Compound	Symmetry	Theory	Remark	Magnetic moment per atom [μ_B/atom]
NaLa3SnS7	P6_3	r2SCANh	-	0.00
Ca3PtI4	P-3m1	r2SCAN+rVV10	-	0.00
FeAlBr6	R3	DFT-r2SCAN	-	0.00
CrMoO4	Pm	r2SCAN+U	the magnetic order is undecided	0.67
CaCu5-type YNi5	-	DFT-r2SCAN	-	0.31
CsKPa2Se6	Fm-3m	r2SCAN+rVV10	-	0.00
VRhP	Pnma	DFT-PBE	-	0.00
KF	F-43m	DFT-PBE	-	0.00
Ta9H7	Imm2	DFT-r2SCAN	-	0.00
Li2BeOF2	R3m	DFT-r2SCAN	-	0.00
As2Te3	P-3m1	r2SCAN+D4	-	0.00
RbSbO3	Cmmm	r2SCAN+rVV10	-	0.00
RbMnF4	R-3	DFT-PBE	-	0.67
Ba2ZrSnO6	P4/mmm	DFT-r2SCAN	-	0.00
TiClF3	P63/m	r2SCAN+rVV10	-	0.00
Sr3Pb2Mn5O15	R-3	r2SCAN+U	-	0.00